Computed values

RPBE against the same structure predicts that anti-CdI2-type Ti2O (compare: structure) has a relative energy ΔE_RPBE with respect to the trial's reported lower-energy structure of 10 meV atom⁻¹. RPBE against the same structure predicts that theta-CuAl2 [I4/mcm, no. 140] (compare: structure) has a relative energy ΔE_RPBE with respect to the trial's reported lower-energy structure of 21 meV atom⁻¹. RPBE against the same structure predicts that gamma''-NbNi3 [I4/mmm, no. 139] (compare: structure) has a relative energy ΔE_RPBE with respect to the trial's reported lower-energy structure of 7 meV atom⁻¹. RPBE against the same structure predicts that ScCuSn [P63mc, no. 186] (compare: structure) has a relative energy ΔE_RPBE with respect to the trial's reported lower-energy structure of 2 meV atom⁻¹. RPBE against the same structure gives NaZnP [P4/nmm, no. 129] (compare: structure) a relative energy ΔE_RPBE with respect to the trial's reported lower-energy structure of 30 meV atom⁻¹.